First-principles data

bismuth rhenium oxide BiReO<sub>4</sub> in Cmcm, No. 63, structure optimized with r2SCAN, axes chosen so that b > c > a; DFT-HSE06; ρλ along the a axis at constant λ 13.7 ×10⁻¹⁶ Ω m²; resistivity–mean free path product for transport along b, constant-λ approximation 1010 ×10⁻¹⁶ Ω m²; ρλ along the c axis at constant λ 19.1 ×10⁻¹⁶ Ω m²; ρλ product (constant mean free path, from the direction-averaged conductivity) 23.7 ×10⁻¹⁶ Ω m²